Simulation summary

orthorhombic Nb3TaCN [Imm2, #44] by DFT-PBEsol -> DOS within ~0.2 eV of EF 0.763 states/eV per atom, shear modulus (VRH average) 84.47 GPa, VRH Young's modulus 224.7 GPa, free-carrier plasma energy averaged over all directions 3.446 eV, ρ0λ averaged over transport directions 11.63 10⁻¹⁶ Ω m², Poisson's ratio νH in the Hill approximation 0.330
In4HgSeTe2 [P2/m], at 4 GPa by HSEsol (remark: doubtful: differences from other cells or methods may come from unequal k-meshes, smearings or other settings) -> DOS within ~0.2 eV of EF 0.316 states/eV per atom
BeHgS2 [P-4m2] by DFT-HSE06 -> calculated E_gap 1.99 eV
Nb2Se3 [P21/m] by PET-OMAD-S (machine-learned potential) (remark: without LO-TO splitting) -> highest-frequency Γ mode without LO–TO splitting 302 cm-1
hexagonal zirconium niobium arsenide ZrNbAs2 [P-6m2, #187] by DFT-HSE06 -> calculated E_gap 0.00 eV
trigonal Al3PBi2 [P3m1, #156] by PET-OMAD-S (machine-learned potential) -> formation enthalpy -0.01 eV/atom
Y2PdAg [Amm2] by DFT-HSE06 -> formation enthalpy -0.68 eV/atom
hexagonal manganese germanide Mn2Ge [P63/mmc, #194], +1.5% shear strain between [0001] and [11-20] by DFT-r2SCAN -> wavenumber of the lowest-lying optical phonon at the Brillouin zone centre (negative if imaginary) 120.4 cm-1
orthorhombic intermetallic Ti5AlMo3Ni3 [Cmm2, #35] by HISS -> DOS within ~0.4 eV of EF 0.564 states/eV per atom
tetragonal intermetallic CoRuPd4Al6 [I4/mmm, #139] by HISS (remark: doubtful: the cells may be in different spin or electronic states, so their differences needn't come from the stated change) -> DOS within ~0.4 eV of EF 0.201 states/eV per atom, largest normal-mode wavenumber at the simulation cell's Brillouin-zone center 392.9 cm-1
trigonal indium gallium aluminum arsenide InGaAlAs3 [P3m1, #156], +3% uniaxial strain along [0001] by SCAN0 -> calculated lowest direct bandgap 1.598 eV
tetragonal intermetallic MgScCuPt [P4mm, #99] by DFT-r2SCAN -> density 8.221 g/cm³, average nearest-neighbor distance ⟨dNN⟩ 2.747 Å, unit-cell parameter a 3.254 Å, lattice parameter c 6.253 Å, average of the 14 shortest interatomic distances from the Cu site 2.968 Å
Na2CdSnSe2S2 [C2] by DFT-PBEsol -> formation enthalpy -0.74 eV/atom
monoclinic Y2SeS2 [C2/m, #12] by PET-OMat-S (machine-learned potential) -> shear modulus (VRH average) 33.34 GPa, VRH Young's modulus 80.82 GPa, largest normal-mode wavenumber at the simulation cell's Brillouin-zone center 287.4 cm-1, mixing energy relative to Y2Se3 and Y2S3 in the C2/m structure -2.471 meV/atom, Poisson's ratio νH in the Hill approximation 0.212, polycrystalline longitudinal sound velocity 4.811 km/s
cubic intermetallic YScAl4 [F-43m, #216] by DFT-HSE06 -> wavenumber of the lowest-lying optical phonon at the Brillouin zone centre (negative if imaginary) 183.7 cm-1
CoFCl [P21/m] by DFT-HSE06 -> highest spin moment of any atom 2.730 Bohr magnetons
rhombohedral intermetallic SrLiCu2 [R-3m, #166] by DFT-r2SCAN -> volume 21.2 Å3/atom
H3SBr [R3m] by BEEF-vdW (remark: doubtful: it relaxed to a cell whose proportions differ from the given one's by over 8%) -> wavenumber of the lowest-lying optical phonon at the Brillouin zone centre (negative if imaginary) 95.66 cm-1
rhombohedral Hf3SeS5 [R3, #146] by optB88-vdW -> effective mass of electrons 0.58 m₀
Cd2Zn3O5 [Cm], +2.4% uniaxial strain along [100], other dimensions held by DFT-PBEsol -> wavenumber of the lowest-lying optical phonon at the Brillouin zone centre (negative if imaginary) 58.94 cm-1
tetragonal lanthanum titanium nitride LaTiN2 [P4/mmm, #123] by TM -> DOS within ~0.2 eV of EF 0.479 states/eV per atom, mean carrier speed at the Fermi energy 2.844 10⁵ m/s
tetragonal intermetallic Au2AgGa [I4/mmm, #139] by r²SCAN-L -> DOS within ~0.2 eV of EF 0.353 states/eV per atom, mean carrier speed at the Fermi energy 9.732 10⁵ m/s
cubic gallium phosphide (GaP) [Fm-3m, #225], on the lattice of InP by WC+SOC -> calculated E_gap 0.00 eV; vs expt.: unstrained GaP (sphalerite, F-43m): band gap 2.24 eV (298 K)
rhombohedral scandium indium aluminum nitride Sc2In2Al3N7 [R3m, #160] by DFT-PBEsol -> B0 218 GPa